Q: What does r2SCAN give for Ga3NAs2 (I-4m2)?
A: The mean atomic volume is 18 Å^3/atom.

Q: What does TM give for rhombohedral TaMo2N3 (R32)?
A: The mean atomic volume is 10 Å^3/atom.

Task: estimate the PET-OMat-S (machine-learned potential) result for tetragonal TaPd6Zn (P4/mmm).
Answer: mean atomic volume 15 Å^3/atom

Task: estimate the r2SCAN result for tetragonal Hg2Mg5S7 (I-4m2).
Answer: mean atomic volume 24 Å^3/atom